Computed values

r2SCAN+D3(BJ) run on In8TeSSe6 (P3m1) finished: calculated widest gap in the density of states around E_F = 0.717 eV, calculated HOMO-LUMO energy gap ΔE_HL = 0.717 eV